DFT results

We ran r2SCAN+U on Ba₁₀Y₅Cu₁₅O₃₂ [P-1] and found that its shortest Cu–O bond length is 1.81 angstrom, its shortest Y–O bond length is 2.37 angstrom and its shortest Ba–O bond length is 2.68 angstrom.

When ScTiRh₂ [P4/mmm] is calculated with r2SCAN meta-GGA, the shortest Ti–Rh bond length is 2.66 angstrom and the shortest Sc–Rh bond length is 2.82 angstrom.

When LaNi₅Cu₇ [Imm2] is calculated with r2SCAN meta-GGA, the closest Ni–Ni contact distance is 2.37 angstrom, the shortest Ni–Cu bond length is 2.40 angstrom, the closest Cu–Cu contact distance is 2.41 angstrom and the shortest La–Cu bond length is 2.94 angstrom.

We ran r2SCAN meta-GGA on CeRhSi₂ [Cmcm] and found that its shortest Rh–Si bond length is 2.36 angstrom and its shortest Ce–Si bond length is 3.18 angstrom.

We ran r2SCAN+rVV10 on HgAs₂ [I4₁22] and found that its closest As–As contact distance is 2.44 angstrom and its shortest Hg–As bond length is 2.73 angstrom.

We ran r2SCAN meta-GGA on VNi₈B₂ [C2/m] and found that its shortest Ni–B bond length is 2.00 angstrom and its shortest V–Ni bond length is 2.33 angstrom.

When RuNb₃S₆ [P6₃22] is calculated with r2SCAN meta-GGA, the shortest Ru–S bond length is 2.39 angstrom and the shortest Nb–S bond length is 2.47 angstrom.

When Nb2Si [P-62m] is calculated with r2SCAN meta-GGA, the shortest Nb–Si bond length is 2.52 angstrom.

We ran r2SCAN+U on RaNpO₃ [Imma] and found that its shortest Np–O bond length is 2.25 angstrom and its shortest Ra–O bond length is 2.82 angstrom.

We ran r2SCAN+rVV10 on KAgBiCl5 [C2/c] and found that its shortest Ag–Cl bond length is 2.56 angstrom, its shortest Bi–Cl bond length is 2.69 angstrom and its shortest K–Cl bond length is 3.05 angstrom.

We ran r2SCAN+U on Ba₂CoNpO₆ [Fm-3m] and found that its shortest Np–O bond length is 2.07 angstrom, its shortest Co–O bond length is 2.10 angstrom and its shortest Ba–O bond length is 2.95 angstrom.

When Sc3Bi [I4/mmm] is calculated with r2SCAN meta-GGA, the shortest Sc–Bi bond length is 3.10 angstrom and the closest Sc–Sc contact distance is 3.10 angstrom.

When La₄SbAsS₂ [P2/m] is calculated with r2SCAN+rVV10, the shortest La–S bond length is 2.97 angstrom, the shortest La–As bond length is 3.06 angstrom and the shortest La–Sb bond length is 3.14 angstrom.

We ran r2SCAN meta-GGA on KZnScS₃ [Cmcm] and found that its shortest Zn–S bond length is 2.28 angstrom, its shortest Sc–S bond length is 2.61 angstrom and its shortest K–S bond length is 3.21 angstrom.

We ran r2SCAN meta-GGA on Sr₈InAl₂ [Immm] and found that its shortest Sr–Al bond length is 3.48 angstrom, its closest Sr–Sr contact distance is 3.51 angstrom and its shortest Sr–In bond length is 3.68 angstrom.

We ran r2SCAN+U on Na₄Al₃Cr(P₂O₇)₄ [P1] and found that its shortest P–O bond length is 1.50 angstrom, its shortest Al–O bond length is 1.85 angstrom, its shortest Cr–O bond length is 1.93 angstrom and its shortest Na–O bond length is 2.30 angstrom.

We ran r2SCAN meta-GGA on TiV₃ [Cmcm] and found that its closest V–V contact distance is 2.62 angstrom and its shortest Ti–V bond length is 2.64 angstrom.

We ran r2SCAN+U on PuV₃O₉ [C2/c] and found that its shortest V–O bond length is 1.66 angstrom and its shortest Pu–O bond length is 2.32 angstrom.

We ran r2SCAN meta-GGA on Ca3Ga2 [P4/mbm] and found that its closest Ga–Ga contact distance is 2.70 angstrom and its shortest Ca–Ga bond length is 3.19 angstrom.

We ran r2SCAN meta-GGA on SrBi₂PdO₆ [R3] and found that its shortest Pd–O bond length is 1.97 angstrom, its shortest Bi–O bond length is 2.35 angstrom and its shortest Sr–O bond length is 2.35 angstrom.

We ran r2SCAN meta-GGA on La2AgIn8 [P4/mmm] and found that its shortest Ag–In bond length is 2.87 angstrom, its closest In–In contact distance is 3.10 angstrom and its shortest La–In bond length is 3.33 angstrom.

We ran r2SCAN+U on K2Mn3V2O8(CO3) [P63/m] and found that its shortest C–O bond length is 1.29 angstrom, its shortest V–O bond length is 1.69 angstrom, its shortest Mn–O bond length is 2.11 angstrom and its shortest K–O bond length is 2.77 angstrom.

We ran r2SCAN+U on K₃TiF₆ [P-1] and found that its shortest Ti–F bond length is 1.94 angstrom and its shortest K–F bond length is 2.53 angstrom.

We ran r2SCAN+rVV10 on La₅Bi₄Se [Immm] and found that its shortest La–Se bond length is 3.17 angstrom and its shortest La–Bi bond length is 3.25 angstrom.